r²SCANh gives Si5Ge3 (P-43m) a calculated smallest direct gap of 1.141 eV.

PBEsol predicts that rhombohedral ordered Sc0.5Ga0.5N (R-3m, no. 166) (+1% biaxial strain in the (0001) plane, other dimensions held) has a static permittivity of 51.2.

PBE0 gives trigonal AsGaIn2P2 (P3m1, no. 156) a calculated band gap of 1.57 eV.

PBE predicts that orthorhombic Ag5CuSn2 (Pmm2, no. 25) (-2% biaxial strain in the (100) plane) has a volume of 18.6 Å³/atom.